DFT results

PhNH2 on bare Ru(0001), molecular adsorption, coverage 0.99 nm⁻² by r2SCAN+rVV10 => shortest bond length between an N atom of the adsorbate and an Ru atom of the surface 2.21 Å, shortest bond length between an C atom of the adsorbate and an Ru atom of the surface 2.15 Å, largest change in d(C–C) from the free to the adsorbed molecule 0.059 Å, largest change in C–N bond distance upon adsorption 0.024 Å